Computed values

r²SCAN gives Al<sub>5</sub>O<sub>6</sub>(AsO<sub>4</sub>) (#2) a theoretical density of 3.97 g/cm3, an energy above the lowest-energy combination of other phases of 33 meV/atom and an E<sub>coh</sub> of 5.93 eV/atom.

r²SCAN predicts that Ta<sub>2</sub>AlC MAX phase (#194) has a theoretical density of 11.69 g/cm3, an energy above the lowest-energy combination of other phases of 6 meV/atom, an E<sub>coh</sub> of 7.34 eV/atom and a total density of states (TDOS) at E<sub>F</sub> of 0.31 per eV per atom. In experiments on it, the density is 11.82 g/cm³.

r²SCAN predicts that Li<sub>15</sub>Mg<sub>3</sub>N<sub>7</sub> (#156) has a theoretical density of 2.01 g/cm3 and an energy above the lowest-energy combination of other phases of 14 meV/atom.

r²SCAN+U predicts that PtMoO4 (C2/c) has a theoretical density of 6.00 g/cm3 and an energy above the lowest-energy combination of other phases of 84 meV/atom.

r²SCAN gives Sm<sub>3</sub>Ni<sub>4</sub>Si<sub>4</sub>I (#119) a theoretical density of 6.60 g/cm3, an energy above the lowest-energy combination of other phases of 31 meV/atom and a total density of states (TDOS) at E<sub>F</sub> of 0.62 per eV per atom.

r²SCAN predicts that CsW<sub>2</sub>O<sub>6</sub> (#160) (NSP calculation) has a theoretical density of 7.19 g/cm3, an E<sub>coh</sub> of 6.08 eV/atom and a total density of states (TDOS) at E<sub>F</sub> of 0.584 per eV per atom.

r²SCAN predicts that orthorhombic gadolinium pyrosilicate (#62) has a theoretical density of 5.51 g/cm3, an energy above the lowest-energy combination of other phases of -22 meV/atom and an E<sub>coh</sub> of 6.83 eV/atom. Measurements on Gd2Si2O7 (type E (orthorhombic), Pna21) find a density of 5.38 g/cm³ (powder, 293 K, pycnometer).

r²SCAN+rVV10 gives Mg<sub>3</sub>Mn(BF<sub>4</sub>)<sub>8</sub> (#10) a theoretical density of 2.55 g/cm3, an energy above the lowest-energy combination of other phases of 9 meV/atom and an E<sub>coh</sub> of 5.24 eV/atom.